First-principles data

With LDA, we obtain for ordered NiGe0.25Si0.75 [Pm] (+1.5% strain applied along the [100] axis) a V/N of 11.8 Å³ per atom.
With HSEsol, we obtain for Ga3PAs2 [P3m1] a calculated Eg (direct) of 1.685 eV.